Computed values

[HSE06] trigonal ZnMnTeO₆ [P-31c]: optical dielectric constant = 4.73, refractive index n = 2.18, refractive index anisotropy (Δn) = 0.355, R (below Eg) = 0.137, clamped-ion polarisability = 12.8 Å³ per formula unit
[r2SCAN] tetragonal BPSe₄ [I-4]: optical dielectric constant = 7.02, ionic part of the relative permittivity = 1.47, refractive index n = 2.65, refractive index anisotropy (Δn) = 0.009, R (below Eg) = 0.204, clamped-ion polarisability = 22.2 Å³ per formula unit
[HSE06] tetragonal ZnSb₂O₄ [P4₂/mbc]: optical dielectric constant = 4.27, refractive index n = 2.07, refractive index anisotropy (Δn) = 0.075, R (below Eg) = 0.121, clamped-ion polarisability = 13.6 Å³ per formula unit
[HSE06] AlMoO3 [P21/m]: optical dielectric constant = 3.95, refractive index n = 1.99, refractive index anisotropy (Δn) = 0.281, R (below Eg) = 0.109, clamped-ion polarisability = 7.06 Å³ per formula unit
[r2SCAN and r2SCAN+rVV10] orthorhombic RbCu₂TaTe₄ [Ama2]: optical dielectric constant = 6.90, ionic part of the relative permittivity = 2.69, refractive index n = 2.63, refractive index anisotropy (Δn) = 0.212, R (below Eg) = 0.201, clamped-ion polarisability = 39.1 Å³ per formula unit
[r2SCAN and r2SCAN+rVV10] Ca3Se2S [P-3m1]: optical dielectric constant = 4.96, ionic part of the relative permittivity = 5.78, refractive index n = 2.23, refractive index anisotropy (Δn) = 0.005, R (below Eg) = 0.145, clamped-ion polarisability = 20.2 Å³ per formula unit
[r2SCAN] orthorhombic ZnTeO₃ [Pbca]: optical dielectric constant = 4.00, ionic part of the relative permittivity = 7.76, refractive index n = 2.00, refractive index anisotropy (Δn) = 0.187, R (below Eg) = 0.111, clamped-ion polarisability = 8.59 Å³ per formula unit
[r2SCAN] LaTaON2 [P21/c]: optical dielectric constant = 8.84, ionic part of the relative permittivity = 248, refractive index n = 2.97, refractive index anisotropy (Δn) = 0.398, R (below Eg) = 0.247, clamped-ion polarisability = 11.4 Å³ per formula unit
[r2SCAN+U and HSE06] monoclinic Y₂MnCrO₆ [P2₁/c]: optical dielectric constant = 4.76, ionic part of the relative permittivity = 12.8, refractive index n = 2.18, refractive index anisotropy (Δn) = 0.066, R (below Eg) = 0.138, clamped-ion polarisability = 14.7 Å³ per formula unit
[HSE06] monoclinic YPO₄ [P2₁/c]: optical dielectric constant = 3.15, refractive index n = 1.78, refractive index anisotropy (Δn) = 0.054, R (below Eg) = 0.078, clamped-ion polarisability = 6.79 Å³ per formula unit [experimental value: YPO4 (xenotime): refractive index 1.72 (at 589 nm, mineral); YPO4 (xenotime, I41/amd): size of the birefringence 0.096]
[r2SCAN] AuGaO2 [R-3m]: optical dielectric constant = 7.34, ionic part of the relative permittivity = 4.61, refractive index n = 2.71, refractive index anisotropy (Δn) = 0.486, R (below Eg) = 0.212, clamped-ion polarisability = 7.80 Å³ per formula unit
[r2SCAN] Ba3Tm2O5Cl2 [I4/mmm]: optical dielectric constant = 3.62, refractive index n = 1.90, refractive index anisotropy (Δn) = 0.017, R (below Eg) = 0.097, clamped-ion polarisability = 26.3 Å³ per formula unit, maximum polar-mode LO frequency ωLO = 739 cm-1
[r2SCAN+U and HSE06] tetragonal FeTiSbO₆ [P4₂nm]: optical dielectric constant = 5.05, ionic part of the relative permittivity = 20.7, refractive index n = 2.25, refractive index anisotropy (Δn) = 0.149, R (below Eg) = 0.148, clamped-ion polarisability = 13.4 Å³ per formula unit
[r2SCAN] monoclinic Sr(OH)Br [C2/m]: optical dielectric constant = 2.81, ionic part of the relative permittivity = 3.77, refractive index n = 1.68, refractive index anisotropy (Δn) = 0.018, R (below Eg) = 0.064, clamped-ion polarisability = 7.45 Å³ per formula unit
[r2SCAN and HSE06] monoclinic YAg₂O₄ [C2/c]: optical dielectric constant = 7.16, ionic part of the relative permittivity = 6.72, refractive index n = 2.68, refractive index anisotropy (Δn) = 0.319, R (below Eg) = 0.208, clamped-ion polarisability = 14.1 Å³ per formula unit
[HSE06] tetragonal Sr₃SiO₅ [I4/mcm]: optical dielectric constant = 3.15, refractive index n = 1.78, refractive index anisotropy (Δn) = 0.001, R (below Eg) = 0.078, clamped-ion polarisability = 12.7 Å³ per formula unit [experimental value: Sr3SiO5 (P4/ncc): refractive index 1.785 (at 589 nm, least principal value)]
[r2SCAN+U and HSE06] AgFeCr2O8 [P-3m1] (remark: has imaginary modes): optical dielectric constant = 4.53, refractive index n = 2.13, refractive index anisotropy (Δn) = 0.246, R (below Eg) = 0.130, clamped-ion polarisability = 21.2 Å³ per formula unit, maximum polar-mode LO frequency ωLO = 1039 cm-1
[r2SCAN and r2SCAN+rVV10] cubic Ag₃TaSe₄ [P-43m]: optical dielectric constant = 5.17, ionic part of the relative permittivity = 0.35, refractive index n = 2.27, refractive index anisotropy (Δn) = 0.000, R (below Eg) = 0.151, clamped-ion polarisability = 32.3 Å³ per formula unit
[HSE06] rhombohedral Th₃N₄ [R-3m]: optical dielectric constant = 7.51, refractive index n = 2.74, refractive index anisotropy (Δn) = 0.086, R (below Eg) = 0.217, clamped-ion polarisability = 19.4 Å³ per formula unit
[r2SCAN] orthorhombic Cs₄Zn₃F₁₀ [Cmce]: optical dielectric constant = 2.34, ionic part of the relative permittivity = 5.95, refractive index n = 1.53, refractive index anisotropy (Δn) = 0.003, R (below Eg) = 0.044, clamped-ion polarisability = 22.8 Å³ per formula unit
[HSE06] tetragonal Cu₂WTe₄ [I-42m]: optical dielectric constant = 9.50, refractive index n = 3.08, refractive index anisotropy (Δn) = 0.208, R (below Eg) = 0.260, clamped-ion polarisability = 34.4 Å³ per formula unit
[HSE06] orthorhombic Sb₃AsS₆ [Cmc2₁]: optical dielectric constant = 7.68, refractive index n = 2.77, refractive index anisotropy (Δn) = 0.069, R (below Eg) = 0.221, clamped-ion polarisability = 44.5 Å³ per formula unit
[HSE06] K3MoCl6 [P21/c]: optical dielectric constant = 2.77, refractive index n = 1.66, refractive index anisotropy (Δn) = 0.018, R (below Eg) = 0.062, clamped-ion polarisability = 23.9 Å³ per formula unit [experimental value: refractive index 1.702 (greatest principal value, N'g)]
[HSE06] BiMgF6 [R-3]: optical dielectric constant = 2.47, refractive index n = 1.57, refractive index anisotropy (Δn) = 0.007, R (below Eg) = 0.050, clamped-ion polarisability = 8.97 Å³ per formula unit